Calculated properties

DD-RSH-CAM gives K2AuAgO4 in Amm2 a calculated widest gap in the density of states around E_F of 4.374 eV and a calculated energy gap between occupied and unoccupied states of 4.374 eV.